formula  symmetry  case  functional  remark  result
Ti2Si3C5  P3m1  Sc substituting for Ti (site 1 of 2), 1 in 6  DFT (r2SCAN)  -  lattice constant a 3.178 Å; lattice constant c 13.26 Å; mean distance from the doped site to its 4 nearest neighbours 2.159 Å; change in volume per atom 1.395 %
NbMoSe₃Te  P3m1, trigonal  Sc incorporated on the Nb sublattice, 1 out of 4  LAK  doubtful: the average over energy may be far from the value at the Fermi level itself, and can even change the other way  density of states within about 0.4 eV of the Fermi level 0.273 states/eV per atom
CdHg₃Zn₂Te₆  P1, triclinic  -  Stillinger-Weber (force field)  -  volume 31.9 Å³/atom
InBAl2Sb3P  Amm2  -  SevenNet-0 (machine-learned potential)  -  energy of formation 0.01 eV/atom
BiAl₃O₆  R3, rhombohedral  Sn incorporated on the Bi sublattice, 1 out of 4  PBE+D3(BJ)  doubtful: it includes the strain energy of another functional's geometry  substitution energy 0.09 eV
ordered Sc₀.₅Al₀.₅N(010) surface  Pna2₁, orthorhombic  film 3.4 angstroms in thickness  DFT (r2SCAN)  -  mean distance to the nearest neighbour 1.842 Å; distance between the film's outermost nuclei 1.790 Å; shortest distance between two atoms 1.782 Å
vanadium oxyphosphate  C2/m, monoclinic  Sn incorporated on the P sublattice, 1 out of 4  DFT-PBE  doubtful: the moment doesn't fit the electron count, so bands are partly filled on this k-mesh  net spin moment of the cell 0.720 μB; largest spin moment on one atom 0.088 μB
GdYBr6  C2  sheet, 2 layers  PBE+D3(BJ)  -  electron affinity 5.11 eV